First-principles data

At the r²SCAN level, NaBiSnS4 (space group Pnma) shows a net moment of 0.00 μB per atom.
According to r²SCAN+U, V2OF5 (space group Ima2) has a net moment of 0.38 μB per atom.
At the r²SCANh level, monoclinic Li3BN2 shows a net moment of 0.00 μB per atom.
At the r²SCAN+rVV10 level, SmAuBi2 (space group P4/nmm) (remark: 4f moments left out) shows a net moment of 0.00 μB per atom.
At the r²SCAN+rVV10 level, BaAg2CdSb2 (space group R-3m) shows a net moment of 0.00 μB per atom.
According to HSE06+D3, Hg2AsBr (space group Pmma) has a net moment of 0.00 μB per atom.
According to HSEsol, BaCaI4 (space group P212121) has a net moment of 0.00 μB per atom.
According to r²SCAN, NaCuZnS2 (space group P3m1) has a net moment of 0.00 μB per atom.
According to r²SCAN+D4, HgI2 (space group Pmn21) has a net moment of 0.00 μB per atom.
At the r²SCAN level, CoBeB (space group Fdd2) shows a net moment of 0.00 μB per atom.
According to r²SCAN, Zr2O3Se (space group P21/m) has a net moment of 0.00 μB per atom.
According to r²SCAN, calomel (HgCl) has a net moment of 0.00 μB per atom.
According to r²SCAN+U+rVV10, Ca2FeO3Br (space group P4/nmm) has a net moment of 0.00 μB per atom.
At the r²SCAN0 level, Cs2SrCl4 (space group I4/mmm) shows a net moment of 0.00 μB per atom.
According to r²SCAN, Lu2ZrS4 (space group P2/m) has a net moment of 0.00 μB per atom.
According to r²SCAN, olivine-type Mg2GeS4 has a net moment of 0.00 μB per atom.
According to r²SCAN, MgTa3H6 (space group P-3m1) has a net moment of 0.00 μB per atom.
According to HSEsol, YAgSe2 (space group I41md) has a net moment of 0.00 μB per atom.
At the PBE level, Zr4SiSb2 (space group I4/mcm) shows a net moment of 0.00 μB per atom.
According to r²SCAN, La2ZnO4 (space group Cmce) has a net moment of 0.00 μB per atom.
According to r²SCAN, CaZr3Co2Si4 (space group Cm) (remark: the magnetic order is undecided) has a net moment of 0.00 μB per atom.
According to PBE, V4SiSb2 (space group I4/mcm) has a net moment of 0.00 μB per atom.
According to PBE, Na2OsC2 (space group P-3m1) has a net moment of 0.00 μB per atom.
At the r²SCAN level, KNbB2O6 (space group Pmn21) shows a net moment of 0.00 μB per atom.
According to r²SCAN+rVV10, Mg2(OH)3Cl (space group Pm) has a net moment of 0.00 μB per atom.
At the r²SCAN level, Li3Co4S8 (space group P-3m1) shows a net moment of 0.00 μB per atom.
According to r²SCAN+rVV10, Ca4PbO5 (space group P21/m) has a net moment of 0.00 μB per atom.
At the r²SCAN level, Cs2HfZr3O9 (space group R3m) shows a net moment of 0.00 μB per atom.
At the r²SCAN level, Mn2BC (space group Cmcm) shows a net moment of 0.00 μB per atom.
At the r²SCAN level, TlPbBi2 (space group P-6m2) shows a net moment of 0.00 μB per atom.
At the r²SCAN level, Na2CuFe3O8 (space group C2/m) shows a net moment of 0.50 μB per atom.
At the r²SCAN level, Mg2Zr2C (space group P-3m1) shows a net moment of 0.00 μB per atom.